DFT results

crystal  space group  case  method  remark  result
pristine p(2×2)-reconstructed Ge(100) with buckled dimers  -  Cl atom (bonded to Ta, and to Ge of the surface) of intact adsorbed TaCl5, at a coverage of 0.78/nm²  PBEsol ΔSCF on r²SCAN+rVV10 geometries  not checked against measurements  core-level Cl 2p3/2 binding-energy shift (relative to Cl bonded to Ta in gaseous TaCl5, a mean over 5 such atoms) -2.34 eV
1L SnGeSe₂ (SnS-type, Ge/Se upper sublayer, Sn/Se lower sublayer) with a neutral 180° domain wall  -  started on a row with a lower metal, two walls per 6 cells  DFT-LDA  not checked against measurements; the wall may be at a saddle, and functionals differ widely  wall energy (negative if stripes are preferred) 25.78 meV/Å; peak polar displacement between the walls as a share of the uniform layer's 0.90
amorphous ternary oxide containing indium and gallium in a mole ratio of 3 to 1  -  In atom (bonded to 5 O; to 6 O without the defect; 2.67 Å from the defect) at an O vacancy (charge +2; the missing O was bonded to 3 In and 1 Ga; nearest metals Ga at 2.0 Å, In at 2.3 Å, In at 2.7 Å, In at 2.8 Å and In at 3.1 Å)  DFT (r2SCAN)  such values missed their lab check, which had only other elements; a learned potential made the glass  quadrupole coupling C_Q of ¹¹⁵In 317 MHz; field-gradient asymmetry η 0.58
[Pd(C₃H₄N₂)(H₂O)₃]²⁺ + C₃H₄N₂ ⇌ [Pd(C₃H₄N₂)₂(H₂O)₂]²⁺ + H₂O in water  -  ligand, in any protonation state: pyrazole  r²SCAN-D4/SMD//B3LYP-D4 with no outer waters  the same calculation in ωB97M-V/SMD missed its lab check; the method's mean absolute error on like measurements is 10.1 log units  log10 of the binding constant at 25 °C 10.0
bilayer of GaSe-type GaInSe2 (Se-Ga-In-Se from the bottom) on ZrSe2 in AbC AbbA stacking  -  sites labeled bottom to top, uppercase for anions and lowercase for cations, strained to the same lattice parameter  rev-vdW-DF2  not checked against measurements  valence band maximum relative to the vacuum above -6.095 eV; conduction band minimum relative to the vacuum above -5.525 eV
hydroxylated wurtzite ZnO(10-10), with 3.0 terminal OH, 3.0 bridging OH and 3.0 H2O per nm²  -  surface O atom (bonded to H, and to Si of the adsorbate; accepting an H bond from O, donating an H bond to Cl; 0.9 Å above the adsorbate-free surface's top heavy atom) beside reacted SiMe3Cl (split into C3H10OSi (with OH from the slab, with no bond to the surface) and Cl (on Zn)), coverage 0.75 per nm²  HSE06 ΔSCF on r²SCAN+rVV10 geometries  its lab check passed, but had no case like this; other products may be lower  core-level O 1s binding energy (from the vacuum level of the adsorbate-free surface, calibrated to one measured line) 536.89 eV; core-level O 1s binding-energy shift (relative to the substrate's own line) 1.94 eV
CH₃CH₂O on Mo(110) with 5.3 preadsorbed I atoms per nm²  -  A = 1.12 nm²  r²SCAN+rVV10//rev-vdW-DF2  the same calculation in rev-vdW-DF2 missed its lab check on clean surfaces; the layer rearranges into a higher form than its reference, and a lower one may exist  formation energy (against CH4(g), H2O(g) and H2(g)) 0.50 eV; change in adsorption energy from the clean surface (positive if weaker) 0.64 eV
β-Ga₂O₃  -  complex formed by iron at the gallium position and carbon at the oxygen position (FeGa–CO), charge +1, spin 2, on the Ga site with 6 O at a mean 2.00 Å and the O site with 3 Ga at a mean 1.87 Å, about Cs symmetry, nucleus: O with 2 Ga at 1.84 to 1.95 Å and 1 Fe at 1.93 Å, 1.93 Å from the atom with the most spin, mean of 2 alike  DD-PBE0 on HSE06 geometries  may be spin-contaminated  isotropic ¹⁷O hyperfine coupling a -16.4 MHz; axial ¹⁷O hyperfine coupling b (A∥ = a + 2b) 2.16 MHz; quadrupole coupling eQVzz/h of ¹⁷O 4.08 MHz; net spin on the atom (in its Voronoi cell) 0.126 electrons
amorphous oxide with a metal composition of In:Ga:Zn = 3:1:1  -  Zn atom (bonded to 4 O; 2.45 Å from the defect) at interstitial H (charge +1; as a hydroxyl; nearest metals Zn at 2.3 Å, Zn at 2.5 Å, In at 2.6 Å, In at 2.8 Å and In at 2.8 Å)  DFT (r2SCAN)  such values missed their lab check; a learned potential made the glass; includes a lasting rearrangement of the glass  quadrupole coupling C_Q of ⁶⁷Zn 23.7 MHz; field-gradient asymmetry η 0.35
amorphous ternary oxide containing indium and zinc in a mole ratio of 1 to 1  -  O atom (bonded to 1 In and 3 Zn; 3.34 Å from the defect) at interstitial H (charge -1; as a hydroxyl; nearest metals In at 2.2 Å, Zn at 2.3 Å, Zn at 2.3 Å, Zn at 2.5 Å and Zn at 2.8 Å)  DFT (r2SCAN)  not checked against measurements; a learned potential made the glass; it may ionize in a larger cell; metals trap two of the electrons, and in HSE06 such forms are almost never as stable as charge +1; without the cell's charged background, about 0.2 eV higher per unit of positive charge; with the core hole its sign may differ  initial-state O 1s binding-energy shift (relative to its element's mean in the defect-free film) -0.03 eV; initial-state O 1s binding-energy shift (relative to the same atom without the defect) -0.16 eV
amorphous ternary oxide containing gallium and zinc in a mole ratio of 1 to 2  -  O atom (bonded to 2 Ga and 2 Zn; to 1 Ga and 3 Zn without the defect; 3.72 Å from the defect) at an O vacancy (charge +2; the missing O was bonded to 1 Ga and 3 Zn; nearest metals Zn at 2.1 Å, Zn at 2.3 Å, Zn at 2.5 Å, Ga at 3.1 Å and Zn at 3.3 Å)  DFT (r2SCAN)  such values missed their lab check; a learned potential made the glass; includes a lasting rearrangement of the glass  quadrupole coupling C_Q of ¹⁷O -3.31 MHz; field-gradient asymmetry η 0.29
Ge at the Σ13 (320) symmetric tilt grain boundary about [001] in fcc Cu  -  solute on the Cu site 2.7 Å away from the interface plane, boundary area of 0.69 nm² per solute atom  DFT (r2SCAN)  this method missed its lab check  segregation energy from a substitutional site in bulk Cu (negative if bound) -0.03 eV
Ru  #225  relaxed [100] tensile loading at a fixed hydrostatic pressure of 8 GPa, with the pressurized crystal as the stress and strain reference  DFT (r2SCAN)  past the first instability in r2SCAN  shortest Ru-Ru distance (among the unstrained crystal's neighbours, at the highest stress) 2.51 Å; longest Ru-Ru distance (among the unstrained crystal's neighbours, at the highest stress) 2.94 Å
atomic I adsorbed on Si-terminated Mo3Si(110) precovered with 3.7 PF3 per nm²  -  1.35 nm² cell  rev-vdW-DF2  -  net Bader charge on the adsorbate -0.30 e; work function change on adsorption 0.00 eV; highest harmonic wavenumber of the adsorbate 107 cm-1
C  Fd-3m  interstitial Na at the 90° Shockley partial, Burgers vector 1/6⟨112⟩, line along ⟨110⟩, glide plane (111), core structure: glide set, with the double-period reconstruction, one defect per 10.1 Å of line  DFT (r2SCAN)  -  distance from Na to its nearest atom (at the core, charge 0) 1.88 Å; Löwdin charge of Na (at the core, charge 0) 0.83 e; Hirshfeld moment of Na (at the core, charge 0) 0.02 μB; distance of its best site from the core's centre (charge 0) 1.1 Å; excess Voronoi volume of its best site in the clean core (charge 0) 7.0 %
monoclinic O₂Zr  -  complex formed by chlorine at the oxygen position and calcium at the zirconium position (ClO–CaZr), charge -2, spin 1/2, on the O site with 3 Zr at a mean 2.09 Å, about C1 symmetry, nucleus: Zr with 7 O at 2.06 to 2.29 Å, 5.56 Å from the atom with the most spin  DD-PBE0 on HSE06 geometries  not checked against measurements  quadrupole coupling eQVzz/h of ⁹¹Zr -25.7 MHz
HN(CH₃)₂ adsorbed on the (101̄1) facet of Ni₂Al₃ with Al as the terminating layer  -  -  detailed balance with unit sticking on rev-vdW-DF2  this method missed its lab check on binding energies  log10 of the desorption rate constant in s⁻¹ (200 °C) 3.7; log10 of the desorption rate constant in s⁻¹ (300 °C) 5.9; log10 of the desorption rate constant in s⁻¹ (400 °C) 7.5
Pd₂Si  #189  free-standing [21̄1̄0] nanowire (d = 0.87 nm), 27 atoms/cell, cell formula Pd₁₈Si₉  RPBE on rescaled r²SCAN geometries  this method missed its lab check on elements' work functions; partly reconstructed from the ideal cut  work function 4.27 eV
the reaction SiH3CH3* → CH3* + SiH3* on Si-terminated C54-TiSi2(111) precovered with 4.4 CH3CH(CH3)O per nm²  -  1.36 nm² cell  harmonic transition-state theory on optB88-vdW//rev-vdW-DF2  the same calculation in rev-vdW-DF2 missed its lab check on clean surfaces' barriers; the surface itself rearranges; the layer rearranges into a higher form than its reference, and a lower one may exist; an adsorbed state may be short-lived; the layer has a lower arrangement that the search missed; counts from the reactant's rearranged layer; the top may be too high, as its layer is in a higher form than the reactant's; the search may have missed a lower arrangement of the layer  log10 of the backward rate constant in s⁻¹ (300 °C, per site at unit coverages) 3.7
clean TiN(100)  -  C atom (in C4H10Ga; bonded to 3 H and C; one of 2 alike) of the adsorbed product of the step GaEt3 → GaEt2* + Et*, at a coverage of 0.86/nm²  RPBE ΔSCF on r²SCAN+rVV10 geometries  not checked against measurements; the product may have lower forms; the hole is probably overscreened in this small cell; a charge-transfer final state, so the main line may lie higher  core-level C 1s binding-energy shift (relative to C bonded to 3 H and C in gaseous GaEt3, after adding the adsorbate-free surface's work function) -2.10 eV
single Al atom adsorbed on monolayer 1T-PtS₂  -  -  r²SCAN+rVV10  this method missed its lab check on barriers; the adatom is metastable, as it's lower once it enters or rearranges the surface; it may sink or react before it hops; a lower route may have been missed; may depend on the cell and k-mesh  hopping diffusion barrier in the easiest direction 0.542 eV
baddeleyite-type HfO₂  -  complex formed by an oxygen monovacancy and tungsten at the hafnium position (VO–WHf), charge -1, spin 3/2, on the O site with 3 Hf at a mean 2.08 Å, about C1 symmetry, nucleus: Hf with 7 O at 2.07 to 2.27 Å, 3.51 Å from the atom with the most spin  r²SCAN on HSE06 geometries  -  net spin on the atom (in its Voronoi cell) 0.014 electrons
Au(111) with 3.4 F per nm² on its terrace  -  etch step *AuF + *F → AuF2(g) (the Au is an adatom, and takes F from the terrace), 1.16 nm² cell  r²SCAN+rVV10  the open-shell product is less sure  zero-point correction to the reaction energy (to the separated products) 0.01 eV
TiSi  Pnma  Pt migration by the vacancy mechanism, on Si's site, paired with a vacancy of Si, axes b < c < a  DFT (r2SCAN)  -  Bader charge of Pt (at the transition state) -2.28 e; magnetic moment of Pt (at the transition state) 0.01 μB; relaxation volume (at the transition state) 11.1 Å³; shortest Pt-Si distance (at the transition state) 2.38 Å; shortest Pt-Ti distance (at the transition state) 2.46 Å